Computed values

According to LDA, ScAl2N3 (I-4m2) has a bulk modulus K of 188 GPa.